Rb$_{2}$NaRhI$_{4}$Br$_{2}$ in C2/m, P = 4 GPa / DFT-r2SCAN / static k value: 8.0
BiSBr in P2$_{1}$/m, biaxial ε$_{∥}$ = -0.8%, (100) plane / GW (G₀W₀@PBE) / calculated band gap: 2.23 eV; vs measured: unstrained BiSBr (SbSI type, Pnma): band gap 1.88 eV
HfZrPtS$_{6}$ in P3m1 / rVV10 / enthalpy of formation: -1.29 eV/atom
Ruddlesden-Popper Ba2ZrO4 in I4/mmm, +2% uniaxial strain along [100] / DD-RSH-CAM / calculated minimum direct band gap: 5.972 eV
MgAlGaSnAs4 in I-4 / DFT-PBEsol (remark: doubtful) / static k value: 14.4
Hf$_{2}$GaB$_{6}$ in P6/mmm / DFT-r2SCAN / enthalpy of formation: -0.46 eV/atom
V$_{3}$Ru in Immm / SevenNet-l3i5 (machine-learned potential) (remark: without LO-TO splitting) / highest optical phonon frequency at Γ: 261 1/cm
BaCdS$_{2}$O$_{8}$ in R$\bar{3}$ / DD-r2SCANH / calculated minimum direct band gap: 8.928 eV